DFT results

Q: What does rev-vdW-DF2 on r2SCAN+rVV10 geometries give for the reaction Si-N + HF → Si-F + H-N of one molecule with one Si-N bond in amorphous Hf2Si2O5N2 (at one 1.71 Å bond picked for a low transition state, with the attacked Si bonded to 1 O and 3 N, and the leaving N to 1 Si and 2 Hf at angles of 122° and 130° to the bond) (remark: the same calculation in r2SCAN+rVV10 missed its lab check on reaction energies; a learned potential made the glass; the search is unsure in glasses with a metal; the molecule splits at another bond first; the attacked bond doesn't fully break)?
A: The net reaction energy E_rxn (reference: molecule in vacuum and empty glass matrix, negative values favorable) is -0.86 eV.

Q: What does rev-vdW-DF2//r2SCAN+rVV10 give for the reaction [C2H3O2]* + HfCp2Me2 → Me* + [C2H3O2]Hf(C5H5)2Me (HfCp2Me2 = bis(cyclopentadienyl)dimethylhafnium) at a full inhibitor layer of acetic acid (bound by AcOH + NH2* → C2H3O2* + NH3; 4.3 per nm²) on non-crystalline Si3N4 with 4.3 surface NH2 and 4.3 surface NH per square nanometer (in-plane cell area 1.16 nm²) (remark: not checked against measurements; its edge-sharing tetrahedra may be unusually reactive; one patch of a glass that a learned potential made; other bonds change too; the slab has a lower form)?
A: The E(adsorbed products) − E(separated reactants) is -1.26 eV and the reaction energy between isolated reactants and isolated products is -0.82 eV.

Q: What does HSE06-D3(BJ)//r2SCAN+rVV10 give for the reaction Cl* + H* → HCl(g) (recombinative desorption) at neighbouring atoms of two dimers in one row (Ge-Cl and Si-H) on otherwise clean Ge(001)-2×1 (2.56 nm² cell) (remark: not checked against measurements)?
A: The overall reaction energy, products separated is 2.06 eV.

Task: estimate the optB88-vdW//rev-vdW-DF2 result for the reaction CH3CH2C* → CH3CHC* + H* on Al-terminated θ-CuAl2(001) (remark: not checked against measurements).
Answer: ΔE of reaction with adsorbates at infinite separation 0.60 eV

Task: estimate the rev-vdW-DF2 result for the reaction Rh(cyclo[CH2CHCHCHCHCH])(EtCp)* → Rh(EtCp)* + cyclo[CH2CHCHCHCHCH]* on Rh(111) (remark: this method puts whole depositions too far uphill).
Answer: ΔE of reaction with adsorbates at infinite separation -0.46 eV

Q: What does rev-vdW-DF2 give for the reaction Ru(chd)* → Ru* + chd* on Ru/Si-terminated CsCl-type RuSi(110) (chd: 1,3-cyclohexadiene) (remark: this method puts whole depositions too far uphill)?
A: The ΔE of reaction with adsorbates at infinite separation is 1.04 eV.

Task: estimate the r2SCAN+rVV10 result for the reaction O-H* + HfCl4 → O-HfCl3* + HCl on non-crystalline SiO2 with 4.1 surface OH groups per square nanometer (in-plane cell area 1.45 nm²) (remark: not checked against measurements; one patch of a glass that a learned potential made; the slab has a lower form).
Answer: E(adsorbed products) − E(separated reactants) -1.05 eV, reaction energy between isolated reactants and isolated products -0.56 eV and energy cost of desorbing the volatile by-product 0.50 eV

Q: What does RPBE//rev-vdW-DF2 give for the reaction cyclo[C(CH3)CH2CH2CHCH]* → MeCpH* + H* on Ir(211) (MeCpH: 1-methylcyclopentadiene) (remark: not checked against measurements)?
A: The ΔE of reaction with adsorbates at infinite separation is -0.60 eV.

Task: estimate the rev-vdW-DF2 result for the reaction of adsorbed HCOOH with adsorbed O to give adsorbed HCOO and adsorbed OH on Mo(110) pre-covered with 10.7 O atoms per nm² (slab cell with a surface area of 1.12 nm²) (remark: not checked against measurements; the layer rearranges into a lower form than its reference; the layer has a lower arrangement that the search missed).
Answer: ΔE of reaction with adsorbates at infinite separation -0.58 eV

Task: estimate the optB88-vdW//rev-vdW-DF2 result for adsorbed H2 + adsorbed Cl → adsorbed HCl + adsorbed H over Co(0001) (remark: not checked against measurements).
Answer: ΔE of reaction with adsorbates at infinite separation 0.99 eV

Task: estimate the optB88-vdW//rev-vdW-DF2 result for H atom transfer from adsorbed CH3 to the Al-terminated Al3Ti(110) surface, leaving CH2* (remark: not checked against measurements).
Answer: ΔE of reaction with adsorbates at infinite separation 0.17 eV

Q: What does ωB97M-V//r2SCAN+rVV10 give for the reaction SiH3Me → SiH2Me* + H* (opening one of the surface's Si-Si bonds; SiH3Me = methylsilane) on Si(110):H with one Si–H bond per top-layer atom (in-plane cell area 1.25 nm²) (remark: not checked against measurements)?
A: The E(adsorbed products) − E(separated reactants) is 0.74 eV.

Task: estimate the optB88-vdW//r2SCAN+rVV10 result for the reaction Mo(CO)6 → Mo(CO)5* + CO* at a full inhibitor layer of butyltrihydroxysilane (bound by Si(nBu)(OH)3 → SiC4H11O3* + ½ H2; 5.4 per nm²), less one molecule per cell, on bare W(110) (1.48 nm² cell) (remark: not checked against measurements; other bonds change too; the inhibitors move aside, over an unknown barrier; the reference layer relaxed to a lower form).
Answer: E(adsorbed products) − E(separated reactants) 1.13 eV

Task: estimate the RPBE//rev-vdW-DF2 result for the reaction PtO(acac)* → Pt(acac)* + O* on Pt(111) (acac: acetylacetonate) (remark: this method puts whole depositions too far uphill).
Answer: ΔE of reaction with adsorbates at infinite separation -0.71 eV

Task: estimate the rev-vdW-DF2 result for the elementary step CHCHC* + * → CHC* + CH* on tetragonal MoSi2(112) with Si termination (remark: not checked against measurements; the surface itself rearranges).
Answer: ΔE of reaction with adsorbates at infinite separation 0.05 eV

Task: estimate the optB88-vdW//rev-vdW-DF2 result for the step from cyclo[C(C(CH2)(CH3))CHCHC(CH3)(O)CHCH]* and O* (initial state) to cyclo[C(C(CH)(CH3))CHCHC(CH3)(O)CHCH]* and OH* (final state) on the Ru(10-11) facet (remark: not checked against measurements).
Answer: ΔE of reaction with adsorbates at infinite separation 0.61 eV